Simulation summary

We ran HSE06 on r2SCAN geometries on an O atom (bonded to 3 Ga; 3.19 Å from the defect) at an O vacancy holding one H (charge +1; as H on metal; the missing O was bonded to 3 Ga; nearest metals Ga at 1.7 Å, Ga at 1.9 Å, Ga at 2.3 Å, Ga at 3.0 Å and Ga at 3.7 Å) in amorphous form of Ga2O3 (remark: such values missed their lab check; a learned potential made the glass) and found that its nuclear quadrupole coupling constant C_Q of ¹⁷O is 5.13 MHz.